First-principles data

Task: estimate the DFT (LDA) result for NbAlBi (Cc) (on the lattice of NbGaBi).
Answer: density of states within about 0.4 eV of the Fermi level 0.606 states/eV per atom

Q: What does DFT-PBEsol give for TiIr3O8 (Cmmm)?
A: The density of states within about 0.4 eV of the Fermi level is 0.405 states/eV per atom.

Q: What does PBE+D3(BJ) give for Ga2AlN2As (P3m1)?
A: The density of states within about 0.4 eV of the Fermi level is 0.152 states/eV per atom.

Q: What does DFT (LDA) give for Al5Nb (No. 164)?
A: The density of states within about 0.4 eV of the Fermi level is 0.472 states/eV per atom.

Q: What does PBE+D3(BJ) give for Mo3ReS6Se2 (No. 156) ((0001) plane strained biaxially by +3%) (remark: doubtful)?
A: The density of states within about 0.4 eV of the Fermi level is 0.294 states/eV per atom.

Task: estimate the DFT-PBE result for AgCu2Sb (P3m1) (-0.75% uniaxial strain along [11-20]).
Answer: density of states within about 0.4 eV of the Fermi level 0.371 states/eV per atom, energy relative to the unstrained cell 0.115 meV/atom and uniaxial stress, positive in tension -0.276 GPa

Q: What does r2SCAN+rVV10 give for Mo2S7SeV2 (No. 6) (-1% uniaxial deformation along [001])?
A: The density of states within about 0.4 eV of the Fermi level is 0.183 states/eV per atom, the spin polarisation near the Fermi level is -40.12 % and the largest spin moment on one atom is 0.956 μB.

Q: What does DFT (r2SCAN) give for HfNbO8V2 (No. 3)?
A: The density of states within about 0.4 eV of the Fermi level is 0.318 states/eV per atom, the spin polarisation near the Fermi level is 99.98 % and the largest spin moment on one atom is 1.273 μB.

Q: What does PBE+D3(BJ) give for W2MoReSe8 (P3m1)?
A: The density of states within about 0.4 eV of the Fermi level is 0.253 states/eV per atom, the spin polarisation near the Fermi level is 10.54 % and the largest spin moment on one atom is 0.235 μB.

Q: What does DFT (r2SCAN) give for HfN3TaTi (No. 164)?
A: The density of states within about 0.4 eV of the Fermi level is 0.364 states/eV per atom.

Task: estimate the DFT-PBEsol result for Co2NiRuSi8 (No. 8) (+2% uniaxial deformation along [001]).
Answer: density of states within about 0.4 eV of the Fermi level 0.351 states/eV per atom, energy relative to the unstrained cell 2.482 meV/atom and uniaxial stress, positive in tension 2.926 GPa

Q: What does PW91 give for Zr2Ti2Hf3Si5 (C2)?
A: The density of states within about 0.4 eV of the Fermi level is 0.707 states/eV per atom.

Q: What does DFT-PBE give for FeNi5O6 (C2/m) (remark: not the ground state; doubtful)?
A: The density of states within about 0.4 eV of the Fermi level is 0.591 states/eV per atom and the spin polarisation near the Fermi level is -47.32 %.

Task: estimate the DFT (r2SCAN) result for C5Hf2Si4 (No. 166) (in the unit cell of Ta2Si4C5).
Answer: density of states within about 0.4 eV of the Fermi level 0.178 states/eV per atom

Q: What does DFT-PBEsol give for AlC2Ti3 (No. 194) (remark: doubtful: the average over energy may be far from the value at the Fermi level itself, and can even change the other way)?
A: The density of states within about 0.4 eV of the Fermi level is 0.325 states/eV per atom.

Task: estimate the DFT-PBE result for Ge2Sc2Te5 (No. 164) (P-3m1 chemical order, 0% hetero-pairs).
Answer: density of states within about 0.4 eV of the Fermi level 0.512 states/eV per atom